* one Mo atom adsorbed on two Pd monolayers grown pseudomorphically on Cu(100): r²SCAN+rVV10 (remark: a lower site may have been missed; the adatom is partly embedded, or the surface buckles under it; probably depends on the cell's size; functionals disagree on its spin; the added element's arrangement is assumed) nearest Pd neighbor distance at the minimum-energy binding site 2.45 Å, height above the topmost atom of the clean surface at the most stable adsorption site 1.57 Å, Bader charge at the most stable site 0.87 e, size of the adatom's Hirshfeld spin moment at its lowest-energy binding site 2.04 μB